DFT results

| formula | space group | case | theory | energy difference ΔE with respect to the Fm-3m ordered configuration [meV atom⁻¹] |
|---|---|---|---|---|
| ScPb2SbO6 | P4/mmm | P4/mmm ordering, 33% unlike pairs | PET-OMat-S (machine-learned potential) | 65.75 |